Calculated properties

At the RPBE on r²SCAN geometries level, the Pd(i) defect in Ti2AlN (P63/mmc) (remark: not checked against measurements) shows a dissolution energy of Pd, referenced to bulk Pd of 0.73 eV.